Task: estimate the r2SCAN shifted to the HSE06 gap result for InTm3S6 (No. 58).
Answer: na(589 nm) 2.82, refractive index for 589 nm light polarised parallel to the b-axis 2.96 and nc(589 nm) 2.84